Computed values

Formula & Symmetry & Functional & V/N [Å^3/atom] \\
\hline
AgPdPb8 & C222 & r2SCAN meta-GGA & 28.5 \\
RuCoCu & P-3m1 & SevenNet-0 (machine-learned potential) & 12.4 \\
La2Co3Ir & R-3m & r²SCAN+rVV10 & 16.3 \\
AgInSeTe & R3m & MACE-MPA-0 (machine-learned potential) & 32.2 \\